First-principles data

polar Pca2₁ ZrO2 containing Zn on 3.12% of cation sites together with compensating O-site vacancies on 1.56% of O sites, in-plane cell vectors of the polar phase's (111) plane scaled by +2% biaxial strain, own orientation of lowest energy, one special quasi-random Zr31ZnO63 cell | HSE06 on r²SCAN+rVV10 geometries (remark: not checked against measurements) | calculated band gap (counting any defect levels) 5.0 eV
perovskite SrTiO3 with 1 Nd for Sr and 1 Al for Ti in 8 formula units, one quasi-random cell, stress-free, space group P1 | DFT-LDA (remark: not checked against measurements; 4f levels left out) | calculated band gap 2.0 eV
SnS2 under HfSSe (Se-Hf-S from the bottom), AbC BaC-stacked bilayer, site order bottom to top, uppercase = anion, coherently strained layers | rev-vdW-DF2 with spin-orbit coupling (remark: not checked against measurements) | calculated band gap 0.3 eV
orthorhombic antipolar ZrO2 (space group No. 61, Pbca) containing lanthanum on 6.25% and niobium on 6.25% of its cation sites, in-plane cell vectors of the polar phase's (001) plane scaled by -2% biaxial strain, own orientation of lowest energy, one special quasi-random Zr28La2Nb2O64 cell | HSE06 on r²SCAN+rVV10 geometries (remark: not checked against measurements) | calculated band gap (counting any defect levels) 4.5 eV